Computed values

formula	space group	case	theory	remark	result
MoCl5 on H-covered Co(0001) (θ_H = 1 ML, fcc hollows)	-	coverage 1.19 × 10¹⁴ cm⁻², molecular state	vdW-DF2	not checked against measurements; partly dissociated, with a bond stretched by over 18%	adsorption energy (negative if bound) -0.29 eV
LaSn2	Cmmm	r2SCAN structure, axes a < c < b	PBEsol + Boltzmann transport with a constant relaxation time	the same calculation in r2SCAN missed its lab check on Hall coefficients for a constant mean free path	ordinary weak-field Hall coefficient at 295 K (negative if electron-like) (field along a) 7.41 ×10⁻¹⁰ m³/C; ordinary weak-field Hall coefficient at 295 K (negative if electron-like) (field along b) -3.89 ×10⁻¹⁰ m³/C; ordinary weak-field Hall coefficient at 295 K (negative if electron-like) (field along c) 2.14 ×10⁻¹⁰ m³/C; ordinary weak-field Hall coefficient at 295 K (negative if electron-like) (averaged over directions) 1.89 ×10⁻¹⁰ m³/C
CH3O* → CH3* + O* step on the Ni-terminated δ-Ni2Si(100) slab (axes b < a < c)	-	-	optB88-vdW//rev-vdW-DF2	not checked against measurements	reaction energy (each species adsorbed separately) -0.28 eV
Zr3Al	Pm-3m	Al on Zr's site paired with one Zr vacancy	PBEsol	the same calculation in r2SCAN missed its lab check on diffusion in compounds	migration barrier 1.02 eV; activation energy of diffusion, formation plus migration (stoichiometric crystal at 300 °C) 3.96 eV
NH2/NH-terminated β-Si3N4(0001) with 6.0 NH2 nm⁻² and 6.0 NH nm⁻²	-	C atom (in C5H13O2Si; bonded to 3 H and C) of the adsorbed product of the step N-H* + Si(nPr)(OMe)3 → N-Si(nPr)(OMe)2* + MeOH, adsorbed at a surface density of 0.67 × 10¹⁴ per cm²	PBEsol ΔSCF on r²SCAN+rVV10 geometries	not checked against measurements; the product may have lower forms	core-level C 1s binding-energy shift (relative to C bonded to 3 H and C in gaseous Si(nPr)(OMe)3) -1.05 eV
one Cu atom on free-standing monolayer h-BN with a four-atom hole (one N and its three neighbours)	-	-	RPBE on r²SCAN+rVV10 geometries	the same calculation in r2SCAN+rVV10 missed its lab check	binding energy (at its deepest site, against the free atom, positive if bound) 3.58 eV; energy relative to an adatom on the pristine sheet (at its deepest site) -3.70 eV
(101) face of alpha-cristobalite SiO2 carrying 4.9 hydroxyls per square nanometre as single silanols	-	N atom (in C10H31N5Ta; bonded to H, 2 C and Ta) of reacted Ta(NMe2)5 (turned into C10H31N5Ta (with H from the slab, on O)), adsorbed at a surface density of 0.61 × 10¹⁴ per cm²	r²SCAN ΔSCF on r²SCAN+rVV10 geometries	its lab check passed, but had no case like this; other products may be lower	core-level N 1s binding energy (from the vacuum level of the adsorbate-free surface, calibrated to one measured line) 405.12 eV
a single Cu adatom on Ru(0001) with Mg in a quarter of its top layer	-	-	transition-state theory on RPBE with PBEsol's prefactor	not checked against measurements; the added element's arrangement is assumed	rate per path of hopping in the easiest direction (25 °C) 1700 s⁻¹; rate per path of hopping in the easiest direction (100 °C) 120000 s⁻¹; rate per path of hopping in the easiest direction (250 °C) 1.6e+07 s⁻¹; rate per path of hopping in the easiest direction (400 °C) 2.4e+08 s⁻¹
bare (110)-oriented tungsten surface	-	N atom (in NH; bonded to H, and to 3 W of the surface) of reacted NH2 (split into NH (on W) and H (on W)), adsorbed at a surface density of 0.88 × 10¹⁴ per cm²	PBEsol ΔSCF on r²SCAN+rVV10 geometries	not checked against measurements; other products may be lower	core-level N 1s binding-energy shift (relative to N bonded to 3 H in gaseous NH3, after adding the adsorbate-free surface's work function) -2.93 eV
a-WO3 (4.1 OH/nm², model of W native oxide) vs. a-SiO2 (4.1 OH/nm²)	-	initial uptake of tetrakis(ethylmethylamido)hafnium with no inhibitor, under 10 Pa of precursor	transition-state theory on HSE06-D3(BJ)//r²SCAN+rVV10 (no better than guessing on published processes)	r2SCAN+rVV10 missed its lab check on sticking probabilities; first steps on ideal surfaces, not a film's selectivity; one patch of a glass that a learned potential made; the slab has a lower form; this approach missed its lab check on selectivity; uptake on SiO2 may be too high; uptake on oxidised W may be too high	log10 of the uptake rate on oxidised W over that on SiO2 (150 °C) 0.0; log10 of the uptake rate on oxidised W over that on SiO2 (250 °C) 0.0; log10 of the uptake rate on oxidised W over that on SiO2 (350 °C) 0.0
6.25 cat.% Y + 3.12 cat.% Ti co-doped tetragonal ZrO2 (P42/nmc) with compensating O vacancies on 1.56% of O sites	-	zero stress, one Zr29Y2TiO63 special quasirandom structure (SQS)	r²SCAN+rVV10	-	effective coordination number of O 3.4; mean bond length of O 2.153 Å
rock-salt titanium carbide	Fm-3m, No. 225	-	r²SCAN with spin–orbit coupling	not checked against measurements	product ρλ of resistivity and mean free path (constant mean free path) 23.3 ×10⁻¹⁶ Ω m²
decomposition NH2* → NH* + H* over Si-terminated IrSi(011), indexed with b < a < c	-	-	rev-vdW-DF2	not checked against measurements	reaction energy (each species adsorbed separately) 1.06 eV
amorphous InGaO_x (In/Ga = 1/5)	-	interstitial H (charge 0; as unbonded H; nearest metals Ga at 2.2 Å, Ga at 2.9 Å, Ga at 3.0 Å, Ga at 3.1 Å and Ga at 3.1 Å)	r²SCAN	not checked against measurements; a learned potential made the glass; this form is never the stable one in HSE06	standard deviation of the whole ESR pattern from In, Ga and H hyperfine splittings 22.7 mT; standard deviation of the whole ESR pattern from In, Ga and H hyperfine splittings (without the nucleus that adds most) 4.9 mT; participation ratio of the spin (as a share of a cell of about 180 atoms) 0.016
silicon dangling bond back-bonded to three silicon atoms near the interface of Si2N2O with Si(001)	-	1.0 Å into the Si from interface 2, total charge 0, reaction: Si-H + HF → Si-F + H2	RPBE + transition-state theory with a kT/h prefactor	one path at one site in one model; the bonds that change differ from those named; not checked against measurements	log10 of the zero-point-corrected forward rate per second (at 125 °C) -4.0; log10 of the zero-point-corrected forward rate per second (at 400 °C) 3.2; log10 of the zero-point-corrected reverse rate per second (at 125 °C) -11.5; log10 of the zero-point-corrected reverse rate per second (at 400 °C) -1.3
gas-phase reaction Ta(OH)4 → Ta(OH)3 + OH	-	-	a collision-limit estimate on PBE0-D3(BJ)	not checked against measurements	log10 of an upper bound on the high-pressure rate constant in s⁻¹ (200 °C) -30.3; log10 of an upper bound on the high-pressure rate constant in s⁻¹ (300 °C) -22.0; log10 of an upper bound on the high-pressure rate constant in s⁻¹ (400 °C) -16.2
a-Al2O3 with an OH site density of 7.2 sites/nm²	-	reaction C2H5S2* + H* → ethanedithiol at a full inhibitor layer of 1,2-ethanedithiol (bound by ethanedithiol + OH* → C2H5S2* + H2O; 2.7 per nm²), 1.11 nm² of surface per supercell	transition-state theory on r²SCAN+rVV10	this method missed its lab check on layers' densities and losses; one patch of a glass that a learned potential made; the loss may only thin the layer; the reference surface relaxed to a lower form; the slab has a lower form	log10 of the net rate per site in s⁻¹, ignoring competing reactions (150 °C) 5.7; log10 of the net rate per site in s⁻¹, ignoring competing reactions (250 °C) 7.9; log10 of the net rate per site in s⁻¹, ignoring competing reactions (350 °C) 9.5; log10 of the net rate per site in s⁻¹, ignoring competing reactions (450 °C) 10.5
Si (Fd-3m) with Bi on 0.781% of the Si sites (3.9×10²⁰ cm⁻³)	-	periodic array of neutral dopants, at the undoped r2SCAN lattice, no spin-orbit coupling	TASK on r²SCAN geometries	not checked against measurements	number of free electrons per dopant 1
vapor-phase AsH(NH2) splitting into neutral AsH and NH2 fragments	-	-	ωB97M-V//ωB97X-D3(BJ)	not checked against measurements	bond dissociation energy at 0 K 2.76 eV
hydrogen loss from adsorbed Mo(OH) (Mo(OH)* → MoO* + H*) on the Mo/Si-terminated (110) slab of tetragonal MoSi2	-	-	harmonic transition-state theory on optB88-vdW//rev-vdW-DF2	the same calculation in rev-vdW-DF2 missed its lab check on barriers	log10 of the forward rate constant in s⁻¹ (200 °C) 0.3; log10 of the forward rate constant in s⁻¹ (300 °C) 2.3; log10 of the forward rate constant in s⁻¹ (400 °C) 3.7; log10 of the backward rate constant in s⁻¹ (300 °C, per site at unit coverages) 2.4
gas-phase DEA reaction OsO2Cl + e⁻ → OsO2⁻ + Cl	-	-	CCSD(T)//ωB97X-D3(BJ)	not checked against measurements; some of this molecule's thresholds have a large triples correction	thermochemical threshold energy at 0 K 1.14 eV
amorphous indium gallium zinc oxide with an atomic ratio of In:Ga:Zn = 1:2:1	-	Zn atom (bonded to 5 O; to 4 O without the defect; 3.27 Å from the defect) at an O vacancy (charge +2; the missing O was bonded to 2 Ga and 1 Zn; nearest metals Zn at 2.2 Å, Ga at 2.3 Å, Ga at 2.6 Å, Zn at 3.3 Å and Zn at 3.5 Å)	HSE06 on r²SCAN geometries	such values missed their lab check; a learned potential made the glass	quadrupole coupling C_Q of ⁶⁷Zn 18.1 MHz
Pca2₁ HfO2 with 6.25% Sc on cation sites, compensated by vacancies on 1.56% of O sites	-	(111) film, εxx = εyy = -3%, single SQS cell (Hf30Sc2O63)	LDA	not checked against measurements	mean static permittivity (at fixed strain) 20.1; static permittivity normal to the film (at fixed strain) 21.3; mean optical permittivity 5.15; static permittivity along the long axis a (at fixed strain) 17.7; static permittivity along b (at fixed strain) 21.1; static permittivity along the polar axis c (at fixed strain) 21.4
Cu (111), bare	-	reaction C4H9S* + H2O → BuSH + OH* at a full inhibitor layer of butanethiol (bound by BuSH → C4H9S* + ½ H2; 6.1 per nm²), 1.48 nm² supercell, gas pressure 10 Pa	transition-state theory on rev-vdW-DF2//r²SCAN+rVV10	r2SCAN+rVV10 missed its lab check on layers' densities and losses; a higher saddle may lie on the way	log10 of the net rate per site in s⁻¹, ignoring competing reactions (150 °C) -11.5; log10 of the net rate per site in s⁻¹, ignoring competing reactions (250 °C) -8.4; log10 of the net rate per site in s⁻¹, ignoring competing reactions (350 °C) -6.8; log10 of the net rate per site in s⁻¹, ignoring competing reactions (450 °C) -5.7